Rb2Cd5As4 [Cmcm, no. 63] by r2SCAN+rVV10 -> occupation n_4p per Rb atom 6.0, centre of gravity of the occupied Rb 4p states with respect to the top of the valence band -12.00 eV, occupation n_4d per Cd atom 10, centre of gravity of the occupied Cd 4d states with respect to the top of the valence band -8.84 eV, occupation n_4s per As atom 1.8, centre of gravity of the occupied As 4s states with respect to the top of the valence band -10.50 eV
YAgAu [Cmcm, no. 63] by r2SCAN -> zz component of the Y electric-field-gradient tensor in its principal axis system 0.54 ×10²¹ V/m², quadrupole asymmetry parameter for yttrium 0.57, zz component of the Ag electric-field-gradient tensor in its principal axis system -1.84 ×10²¹ V/m², quadrupole asymmetry parameter for silver 0.51
Y3IrPdAl2Sn2 [Amm2] by r2SCAN -> occupation n_3p per Al atom 2.2, Al 3p-band center vs. EF (occupied states) -3.23 eV, occupation n_5s per Sn atom 1.3, Sn 5s-band center vs. EF (occupied states) -7.71 eV, occupation n_5p per Sn atom 3.1, Sn 5p-band center vs. EF (occupied states) -2.36 eV
Ti4VH10 [I4/m, no. 87] by r2SCAN -> occupation n_3d per Ti atom 3.0, Ti 3d-band center vs. EF (occupied states) -2.85 eV, occupation n_3d per V atom 4.0, V 3d-band center vs. EF (occupied states) -2.38 eV, occupation n_1s per H atom 1.2, H 1s-band center vs. EF (occupied states) -6.58 eV
C11H4Cl2F3N5O3S4 [P-1, no. 2] by r2SCAN+rVV10 -> occupation n_2p per F atom 5.1, centre of gravity of the occupied F 2p states with respect to the top of the valence band -6.79 eV
orthorhombic perovskite LaGaO3 by r2SCAN -> electron effective mass 0.48 m_e
TlBiMgBr6 [P-31c, no. 163] by r2SCAN+rVV10 -> VB1–VB2 splitting 0.22 eV
Pu2BrCl8 [P-1, no. 2] by r2SCAN+rVV10 shifted to the HSE06 gap -> computed blueshift of the absorption onset from the bandgap 0.08 eV, threshold energy for direct absorption of 10 per micrometer 1.64 eV, α_direct at λ = 589 nm 5.4 per μm, limiting efficiency of a 0.5-micrometre-thick solar cell based on the direct absorption spectrum 28.3 %
Cs2KAg2F7 [I4/mmm, no. 139] by r2SCAN -> optical reflectivity R at 450 nm 0.0 %, optical reflectivity R at 550 nm 20 %, optical reflectivity R at 633 nm 45 %, optical reflectivity R at 650 nm 52 %
2H-NbSe2 [P63/mmc] by r2SCAN+rVV10 -> electronic DOS at the Fermi energy 0.28 per eV per atom
Y4SnAsSe2 [P2/m, no. 10] by r2SCAN+rVV10 -> computed band gap in the presence of spin-orbit coupling 0.00 eV
La2Pt4GaSn3 [P-4m2, no. 115] by r2SCAN -> lanthanum 5d density of states at the Fermi energy per eV per lanthanum atom 0.78, lanthanum 4f density of states at the Fermi energy per eV per lanthanum atom 0.086, platinum 5d density of states at the Fermi energy per eV per platinum atom 0.29, gallium 4s density of states at the Fermi energy per eV per gallium atom 0.034, gallium 4p density of states at the Fermi energy per eV per gallium atom 0.46, tin 5s density of states at the Fermi energy per eV per tin atom 0.028